[r2SCAN+rVV10] K2TlScBr6 [R3]: calculated E_g^dir = 3.26 eV, bandgap calculated with spin–orbit coupling (SOC) = 3.08 eV
[r2SCAN + spin-orbit coupling] SrMg3TiN4 [I41/a]: magnitude of the valence-band spin splitting = 0.00 meV, spin-splitting parameter α of the valence band = 0.00 eV Å, spin splitting of the conduction band = 0.00 meV, conduction-band spin-splitting constant α = 0.00 eV Å
[r²SCAN] FeNi5Pt2 [I4/mmm]: formation energy = -0.10 eV/atom
[r²SCAN] La2Ni3RuSn4 [P-4m2]: intensity reflection coefficient at 450 nm = 42 %, intensity reflection coefficient at 550 nm = 49 %, intensity reflection coefficient at 633 nm = 53 %, intensity reflection coefficient at 650 nm = 54 %